r²SCAN predicts that the intrinsic stacking fault on (111) in Cu (Fm-3m) (3% tensile strain normal to the plane, including the work done against the constant normal stress) (remark: rough) has a dilatation normal to the fault plane of 0.01 Å. r²SCAN gives Ag-for-Cu substitution at the (101)[010] symmetric tilt grain boundary in the θ phase CuAl2 (most stable site, solute coverage of 1 atom per 0.92 nm²) (remark: a lower structure of the clean boundary exists) a shortest Ag-Al distance from the solute of 2.55 Å, a shortest Ag-Cu distance from the solute of 2.58 Å and a V_Voronoi of the Ag solute of 14.2 Å^3. LAK on r2SCAN geometries predicts that an O atom (bonded to 3 Ga; 3.01 Å from the defect) at an O vacancy (charge 0; the missing O was bonded to 1 In, 2 Ga and 1 Zn; nearest metals In at 1.2 Å, Ga at 1.7 Å, Ga at 2.3 Å, Zn at 2.6 Å and In at 3.6 Å) in InGaZnO4 (amorphous, quench rate = 270 K/ps) (remark: such values missed their lab check; a learned potential made the glass) has a ¹⁷O quadrupolar coupling constant C_Q of 5.23 MHz. r2SCAN on HSE06 geometries predicts that the vacancy-vacancy pair (Va_O–Va_O) in α-quartz SiO2 (P3_221) (charge -1, spin 1/2, about C2 symmetry, nucleus: O with 2 Si at 1.59 to 1.66 Å, 3.27 Å from the atom with the most spin, mean of 2 alike) (remark: in a test radical the isotropic part was over 25% off the all-electron value) has a ¹⁷O A_iso of -15.3 MHz and an anisotropic ¹⁷O hyperfine coupling constant b (A∥ = a + 2b) of -1.18 MHz. LAK + defect scattering theory gives off-center O on Al's site in PtAl2 (Fm-3m) (remark: not checked against measurements; a host atom left its site as it relaxed; spin-orbit coupling would change it) a specific residual resistivity (dilute limit) of 14.2 μΩ cm per at.%. rev-vdW-DF2 predicts that an ordered monolayer of the thiol C6H6S (R-SH → RS* + ½ H2, R = phenyl) on pristine TiN(100) (areal density 3.74 nm⁻², 1-molecule supercell) (remark: this kind of calculation missed its lab check; such changes were mostly too negative) has a Φ_coated − Φ_uncoated of 0.84 eV. GGA-PBEsol predicts that Cu_5 cluster on the clean m-ZrO2(-111) surface (not reacted with the substrate) (remark: the same calculation in r2SCAN+rVV10 missed its lab check) has an energy of the heaped or upright form less the flat-lying form of 0.56 eV. rev-vdW-DF2 gives Cl in place of one Ni atom 1.4 Å below the Al-terminated NiAl(100) surface (remark: metastable, as the impurity lies over 1 eV lower away from the site) a height h of Cl above the top atoms of the bare surface of -1.50 Å, a Cl offset from the lattice site of 0.15 Å, a shortest Cl–Al distance of 2.54 Å, a shortest Cl–Ni distance of 2.83 Å, a Bader charge of the chlorine atom of -1.19 e and a largest shift in a host atom's position of 0.28 Å.